## orthorhombic In4AgCuAs2Te4 (C222)
HSE06 results
remark: doubtful: it includes the strain energy of another functional's geometry
CuIn2AsTe2–AgIn2AsTe2 mixing energy (I-4m2 endmembers as reference): 1.750 meV per atom